Computed values

crystal; space group; theory; resistivity times mean free path along worst axis [×10⁻¹⁶ Ω m²]
Cu4SnGe; Cmcm; r2SCAN; 14.2
orthorhombic Ni2SrSi2; Fddd, no. 70; r2SCAN; 17.3
orthorhombic Bi2CaF11; Ibam, no. 72; r2SCAN; 423
orthorhombic BiZnMg6; Amm2, no. 38; r2SCAN; 21.5